HSE06 run on amorphous Al₂O₃ on an amorphous InGaZn₄O₇ substrate, In atom (bonded to 5 O at 2.05 to 2.15 Å; 2.3 Å from the defect's centre; 2.1 Å into the amorphous InGaZn4O7 from the interface) at an O vacancy (charge +2; 1.4 Å into the amorphous InGaZn4O7 from the interface) in a stack (remark: one small model of the interface) finished: intrinsic-atomic-orbital (IAO) charge of In (ground state) = 1.17 e
HSE06 run on amorphous Al₂O₃ on an amorphous InGa₃Zn₂O₈ substrate, In atom (bonded to 6 O at 2.07 to 2.43 Å; bonded to the added O; 5.6 Å into the amorphous InGa3Zn2O8 from the other interface) at interstitial O (charge 0; 6.4 Å into the amorphous InGa3Zn2O8 from the interface) in a stack (remark: one small model of the interface; includes a wider rearrangement of the stack; atoms move off their sites) finished: intrinsic-atomic-orbital (IAO) charge of In (ground state) = 1.24 e
HSE06 run on amorphous HfO₂ on an amorphous In₃GaZn₂O₈ substrate, In atom (bonded to 5 O at 2.05 to 2.32 Å; 2.2 Å from the defect's centre; 3.8 Å into the amorphous In3GaZn2O8 from the interface) at an O vacancy with added 2 H (charge +4; 2.1 Å into the amorphous In3GaZn2O8 from the interface) in a stack (remark: one small model of the interface; includes a wider rearrangement of the stack; the passivant doesn't stay bonded at the defect) finished: intrinsic-atomic-orbital (IAO) charge of In (ground state) = 1.25 e